Calculated properties

crystal & space group & case & method & remark & K$_0$ [GPa] & experiment \\
\hline
TiMoCo$_6$ & P-6m2 & - & MACE-MPA-0 (machine-learned potential) & - & 197 & - \\
A-type Y$_2$O$_3$ & P-3m1 & - & MACE-MPA-0 (machine-learned potential) & - & 143 & Y2O3 (Ia-3): bulk modulus = 145 GPa \\
ordered Zr$_{0.25}$Ti$_{0.75}$Si$_{0.75}$Ge$_{0.25}$ & Pm & - & PET-OMat-S (machine-learned potential) & - & 138 & - \\
Cu$_2$ScGaO$_4$ & P-3m1 & - & GGA-PBE & - & 138 & - \\
ordered LuSi$_{0.5}$Ge$_{0.5}$ & Pmn2$_1$ & - & SevenNet-l3i5 (machine-learned potential) & - & 94 & - \\
ZrTaN$_2$ & P-6 & - & SevenNet-l3i5 (machine-learned potential) & - & 271 & - \\
ordered Mg$_{0.5}$Cd$_{0.5}$S & P3m1 & - & PET-OMAD-S (machine-learned potential) & - & 57 & - \\
wurtzite GaAs & - & - & GFN1-xTB (tight binding) & - & 56 & GaAs (cubic, F-43m): bulk modulus = 75 GPa \\
Ga$_2$AlAs$_2$Sb & Cm & - & PET-OMAD-S+D3(BJ) (machine-learned potential) & - & 64 & - \\
Al$_2$CS & R3m & - & GGA-PBEsol & - & 98 & - \\
ordered AlP$_{0.5}$As$_{0.5}$ & R3m & - & SevenNet-l3i5 (machine-learned potential) & - & 77 & - \\
Al$_3$NP$_2$ & P3m1 & - & GGA-PBE & - & 97 & - \\
ordered Sn$_{0.875}$Si$_{0.125}$ & P-43m & - & r2SCAN+rVV10 & - & 49 & - \\
ordered Si$_{0.5}$Ge$_{0.5}$ & P6$_3$/mmc & - & GGA-PBEsol & - & 85 & - \\
Pb$_2$MgSeTe$_2$ & P3m1 & at 3 GPa & PET-OMAD-S (machine-learned potential) & - & 59 & - \\
NbCuCoAg & Pmmm & - & MACE-MPA-0 (machine-learned potential) & - & 149 & - \\
Ga$_2$AlAs$_3$ & I-4m2 & - & r²SCAN & - & 74 & - \\
ordered Sn$_{0.5}$Ge$_{0.5}$ & P6$_3$mc & - & PET-OMAD-S (machine-learned potential) & - & 48 & - \\
Ba$_2$TiNbO$_6$ & P4/mmm & - & GGA-PBEsol & - & 180 & - \\
ordered Cd$_{0.5}$Hg$_{0.5}$S & P-4m2 & - & PBE+D3 & - & 69 & - \\
MgZnAl4O8 & F-43m & - & rigid-ion Morse (force field) & - & 219 & - \\
CaCdSi$_2$O$_6$ & C2/c & - & SevenNet-l3i5 (machine-learned potential) & - & 74 & - \\
ordered AlAs$_{0.5}$Sb$_{0.5}$ & P4/mmm & - & PET-MAD-S 1.6 (machine-learned potential) & - & 74 & - \\
β-Ti & - & - & SevenNet-0 (machine-learned potential) & doubtful: the cell is unstable against strain in DFT & 93 & bulk modulus = 89.6 GPa (β, adiabatic, just above the transformation temperature to the β-phase) \\